First-principles data

[DFT (PBEsol)] cubic Ba2ZrSnO6 (space group Fm-3m): density = 6.742 g/cm³, mean distance to the nearest neighbour = 2.244 Å, lattice constant a = 8.301 Å, mean distance from the Ba site to its 4 nearest neighbours = 2.935 Å
[DFT (PBEsol)] ZnNi2O4 spinel, AFM, alternating (001) planes: density = 6.034 g/cm³, mean distance to the nearest neighbour = 1.921 Å
[DFT (PBEsol)] cubic YNi3 (space group Pm-3m): density = 8.058 g/cm³, mean distance to the nearest neighbour = 2.683 Å, lattice constant a = 3.794 Å, mean distance from the Ni site to its 12 nearest neighbours = 2.683 Å
[DFT-LDA] TaVC2 (space group R-3m): density = 10.95 g/cm³, mean distance to the nearest neighbour = 2.115 Å, lattice constant a = 3.030 Å, lattice constant c = 14.65 Å, mean distance from the V site to its 6 nearest neighbours = 2.097 Å
[rev-vdW-DF2] hexagonal SbBN2 (space group P-6m2): density = 5.490 g/cm³, mean distance to the nearest neighbour = 1.981 Å, lattice constant a = 3.431 Å, lattice constant c = 4.765 Å, mean distance from the Sb site to its 3 nearest neighbours = 1.981 Å
[DFT (PBEsol)] trigonal Pb2SbNbTe6 (space group P-3m1): density = 6.948 g/cm³, mean distance to the nearest neighbour = 2.898 Å, lattice constant a = 7.458 Å, lattice constant c = 6.919 Å, mean distance from the Pb site to its 12 nearest neighbours = 3.797 Å
[DFT (r2SCAN)] monoclinic TaTi3Si3Ge (space group Pm): density = 6.614 g/cm³, mean distance to the nearest neighbour = 2.500 Å, lattice constant a = 5.023 Å, lattice constant b = 3.674 Å, lattice constant c = 6.550 Å, β of the conventional cell = 90.05 °
[DFT (PBE)] trigonal InGaP2 (space group P3m1): density = 4.333 g/cm³, mean distance to the nearest neighbour = 2.437 Å, lattice constant a = 4.042 Å, lattice constant c = 6.677 Å, mean distance from the P site to its 4 nearest neighbours = 2.486 Å
[DFT (PBE)] monoclinic Y2GaInN4 (space group Cm): density = 6.435 g/cm³, mean distance to the nearest neighbour = 2.218 Å, lattice constant a = 11.04 Å, lattice constant b = 3.299 Å, lattice constant c = 5.957 Å, β of the conventional cell = 95.56 °
[DFT (PBEsol)] Al3As2Sb (space group I-4m2): density = 3.911 g/cm³, mean distance to the nearest neighbour = 2.509 Å, lattice constant a = 4.137 Å, mean distance from the Al site to its 4 nearest neighbours = 2.532 Å
[DFT (PBEsol)] orthorhombic Ga2In3YN6 (space group Amm2): density = 7.593 g/cm³, mean distance to the nearest neighbour = 2.137 Å, lattice constant a = 4.625 Å, lattice constant b = 4.632 Å, lattice constant c = 13.41 Å, mean distance from the Y site to its 6 nearest neighbours = 2.328 Å
[DFT (PBE)] tetragonal HZO (HfZrO4) (space group I41/a): density = 8.111 g/cm³, mean distance to the nearest neighbour = 2.065 Å, lattice constant a = 5.099 Å, lattice constant c = 10.51 Å, shortest distance from Zr to another atom = 2.082 Å